DFT-LDA predicts that AgLa₂Mg₃ in Pmm2 has a DOS within ~0.4 eV of E_F of 0.877 states/eV per atom.

r²SCAN+rVV10 predicts that CrCuCoS₄ in P222 (remark: doubtful) has a DOS within ~0.4 eV of E_F of 0.344 states/eV per atom, a spin polarization P close to the Fermi level of -93.14 %, a highest Γ-point phonon frequency of the simulation cell of 475.1 cm-1, a maximum site-projected spin moment of 1.938 Bohr magnetons and an enthalpy of mixing ΔH_mix from the P-42m end members Cu₂CrS₄ and Co₂CrS₄ of -18.30 meV/atom.

SOGGA gives MgPt2Ni in C2/m a DOS within ~0.4 eV of E_F of 0.861 states/eV per atom, a spin polarization P close to the Fermi level of -16.02 % and a maximum site-projected spin moment of 0.441 Bohr magnetons.

optPBE-vdW predicts that Pt3Tl in Pm-3m has a DOS within ~0.4 eV of E_F of 0.791 states/eV per atom, a Hill-averaged shear modulus G_H of 44.11 GPa, a Young's modulus (Voigt–Reuss–Hill average) of 121.9 GPa, a highest Γ-point phonon frequency of the simulation cell of 157.1 cm-1, a Poisson's ratio from the Hill-averaged bulk and shear moduli of 0.381 and a longitudinal sound velocity v_l (polycrystalline) of 3.504 km/s.

r2SCAN meta-GGA predicts that CuAu3In8 in Pm-3m has a DOS within ~0.4 eV of E_F of 0.302 states/eV per atom and a highest Γ-point phonon frequency of the simulation cell of 161.1 cm-1.

DFT-LDA predicts that SnAg₂Pd₃ in P2/m has a DOS within ~0.4 eV of E_F of 0.291 states/eV per atom.

r2SCAN meta-GGA gives NiLaN₂ in P4/mmm a DOS within ~0.4 eV of E_F of 0.855 states/eV per atom and a highest Γ-point phonon frequency of the simulation cell of 679.6 cm-1.

MS-B86bl gives NiAuSn4 in P4/mmm a DOS within ~0.4 eV of E_F of 0.449 states/eV per atom.

r2SCAN meta-GGA predicts that Ir₂CoScB₂ in Cccm (-2% biaxial strain in the (010) plane) has a DOS within ~0.4 eV of E_F of 0.393 states/eV per atom, an E(ε) − E(0) of 14.34 meV/atom and a mean in-plane normal stress in the tension-positive convention of -9.910 GPa.

GGA-PBEsol gives NiPt4 in C2/m a DOS within ~0.4 eV of E_F of 1.455 states/eV per atom, a spin polarization P close to the Fermi level of -19.68 %, a highest Γ-point phonon frequency of the simulation cell of 258.9 cm-1 and a maximum site-projected spin moment of 0.791 Bohr magnetons.

r²SCAN+rVV10 gives NiB in P2₁/m a DOS within ~0.4 eV of E_F of 0.287 states/eV per atom.

rSCAN gives Sn₂GaPtSr in Fmm2 a DOS within ~0.4 eV of E_F of 0.326 states/eV per atom.

AM05 gives Ti₂HfSc₃P₆ in C2/m a DOS within ~0.4 eV of E_F of 0.445 states/eV per atom.

PBEsol+SOC gives Ti6Zn4AlCd in C2/m a DOS within ~0.4 eV of E_F of 0.999 states/eV per atom, a maximum site-projected spin moment of 0.173 Bohr magnetons, a maximum on-site orbital magnetic moment (absolute value) of 0.003 Bohr magnetons and an enthalpy of mixing ΔH_mix from the Cmmm end members Ti₃Zn₂Cd and Ti₃Zn₂Al of -0.085 meV/atom.

vdW-DF2 gives Sn₄Te₄SeS in P2/m (remark: doubtful: the cells may differ in a second way, such as a distortion that only some of them made, so their differences needn't come from the stated change) a DOS within ~0.4 eV of E_F of 0.606 states/eV per atom, a highest Γ-point phonon frequency of the simulation cell of 140.6 cm-1 and an enthalpy of mixing ΔH_mix from the R-3m end members Sn₂Te₂Se and Sn₂Te₂S of 0.617 meV/atom.

GGA-PBEsol predicts that V₃Ti₃C₄Si₂ in P3m1 has a DOS within ~0.4 eV of E_F of 0.405 states/eV per atom, a Hill-averaged shear modulus G_H of 152.6 GPa, a Young's modulus (Voigt–Reuss–Hill average) of 370.9 GPa, a single-crystal elastic constant C11 of 390.8 GPa, a single-crystal elastic constant C12 of 104.7 GPa and a single-crystal elastic constant C13 of 145.1 GPa.